The C_O–Ga_Si complex in quartz (SiO₂) (No. 154) (charge 0, spin 1/2, about C1 symmetry, nucleus: O with 2 Si at 1.60 to 1.61 Å, 2.86 Å from the atom with the most spin) was studied in PBEsol on HSE06 geometries, where its a_iso(¹⁷O) equals -11.0 MHz, its anisotropic ¹⁷O hyperfine coupling constant b (A∥ = a + 2b) equals -2.46 MHz, its electric quadrupole interaction constant eQV_zz/h of O-17 equals -5.14 MHz and its Voronoi spin population of the atom equals 0.018 electrons.
The Al_Ga–N_O complex in InGaZnO₄ (No. 10) (Ga and Zn ordered in rows, charge +2, spin 1/2, on the O site with 2 Ga and 2 Zn at a mean 1.99 Å, about Cs symmetry, nucleus: O with 1 N at 1.37 Å, 1 Al at 2.04 Å and 1 In at 2.23 Å, 1.37 Å from the atom with the most spin) was studied in hybrid DFT (HSE06), where its a_iso(¹⁷O) equals -34.8 MHz, its anisotropic ¹⁷O hyperfine coupling constant b (A∥ = a + 2b) equals -59.9 MHz, its electric quadrupole interaction constant eQV_zz/h of O-17 equals -10.7 MHz, its electric field gradient asymmetry parameter equals 0.61, its Voronoi spin population of the atom equals 0.340 electrons and its net s-electron spin within the atom's projector augmented-wave sphere equals 0.006 electrons.
Within hybrid DFT (HSE06), C_O in ordered Hf₀.₅Zr₀.₅O₂ (No. 7) (polar orthorhombic phase, Hf and Zr in alternate (001) planes, charge -1, spin 1/2, on the O site with 2 Hf and 2 Zr at a mean 2.19 Å, about C1 symmetry, nucleus: O with 2 Zr at 2.02 to 2.16 Å and 1 Hf at 2.15 Å, 2.84 Å from the atom with the most spin) (remark: this charge is never the stable one) is found to have an a_iso(¹⁷O) of -6.46 MHz, an anisotropic ¹⁷O hyperfine coupling constant b (A∥ = a + 2b) of -2.59 MHz, an electric quadrupole interaction constant eQV_zz/h of O-17 of 1.54 MHz, an electric field gradient asymmetry parameter of 0.62, a Voronoi spin population of the atom of 0.015 electrons and a net s-electron spin within the atom's projector augmented-wave sphere of 0.001 electrons.
Within r2SCAN on HSE06 geometries, a vacancy of Hf in HfO2 (Pca21) (charge -1, spin 1/2, about C1 symmetry, nucleus: O with 4 Hf at 2.14 to 2.29 Å, 2.48 Å from the atom with the most spin) (remark: the state is in doubt; the electron may be partly the host's own; in a test radical the isotropic part was over 25% off the all-electron value) is found to have an a_iso(¹⁷O) of -2.15 MHz and an anisotropic ¹⁷O hyperfine coupling constant b (A∥ = a + 2b) of -5.27 MHz.
Within PBEsol on HSE06 geometries, the F_O–Va_Ge complex in tetragonal GeO₂ (charge -2, spin 1/2, about Cs symmetry, nucleus: O with 3 Ge at 1.87 to 1.92 Å, 2.65 Å from the atom with the most spin, mean of 2 alike) is found to have an a_iso(¹⁷O) of -0.41 MHz, an anisotropic ¹⁷O hyperfine coupling constant b (A∥ = a + 2b) of -5.01 MHz, an electric quadrupole interaction constant eQV_zz/h of O-17 of 7.08 MHz and a Voronoi spin population of the atom of 0.028 electrons.
Within PBEsol on HSE06 geometries, a vacancy of O next to a vacancy of O in monoclinic ZrO2 (P21/c) (charge +1, spin 1/2, on the O site with 4 Zr at a mean 2.21 Å and the O site with 3 Zr at a mean 2.09 Å, about C1 symmetry, nucleus: O with 4 Zr at 2.12 to 2.34 Å, 4.43 Å from the atom with the most spin) is found to have an a_iso(¹⁷O) of -5.08 MHz, an anisotropic ¹⁷O hyperfine coupling constant b (A∥ = a + 2b) of -3.72 MHz, an electric quadrupole interaction constant eQV_zz/h of O-17 of 0.53 MHz and a Voronoi spin population of the atom of 0.063 electrons.
A vacancy of Al in alpha-Al2O3 (R-3c) (charge -1, spin 1, about C1 symmetry, nucleus: O with 3 Al at 1.76 to 1.86 Å, 2.82 Å from the atom with the most spin) was studied in DD-PBE0 on HSE06 geometries, where its a_iso(¹⁷O) equals -1.25 MHz, its anisotropic ¹⁷O hyperfine coupling constant b (A∥ = a + 2b) equals -1.44 MHz, its electric quadrupole interaction constant eQV_zz/h of O-17 equals 2.95 MHz and its Voronoi spin population of the atom equals 0.014 electrons.
Within r2SCAN on HSE06 geometries, the Va_O–Va_Sr complex in antiferrodistortive SrTiO₃ (charge +1, spin 1/2, on the O site with 4 Sr and 2 Ti at a mean 2.49 Å, about C1 symmetry, nucleus: O with 2 Ti at 1.86 to 1.95 Å and 3 Sr at 2.76 to 2.84 Å, 2.68 Å from the atom with the most spin) (remark: this charge is never the stable one; some of the distortion may be the host's own; in a test radical the isotropic part was over 25% off the all-electron value) is found to have an a_iso(¹⁷O) of -3.07 MHz and an anisotropic ¹⁷O hyperfine coupling constant b (A∥ = a + 2b) of -3.90 MHz.